[PBE+D4] Cs2Rb2Cl3Br [P4mm], -0.8% biaxial strain in the (100) plane: volume = 34.9 Å³/atom
[GGA-PBEsol] cesium lead triiodide [I4/mcm, #140], uniaxial [100] strain of +3.6%, laterally clamped: hole mass (harmonic mean over directions) = 0.188 m_e, energy relative to the unstrained cell = 3.712 meV/atom, uniaxial stress, positive in tension = 0.703 GPa
[r²SCAN] La7Ni3 intermetallic [P6_3mc, #186], biaxial ε∥ = -1%, (10-10) plane: density of states within about 0.4 eV of the Fermi level = 1.017 states/eV per atom
[PBE+D3(BJ)] SnSTe [P6_3mc, #186], lattice parameters set to WSTe values: density of states within about 0.2 eV of the Fermi level = 0.549 states/eV per atom